Calculated properties

Formula	Space group	Functional	Cohesive energy with SOC [eV/atom]
CoTaS4	Pmn21	r²SCAN+rVV10	5.03
Hf2ON2	I4/mmm	r2SCAN	7.31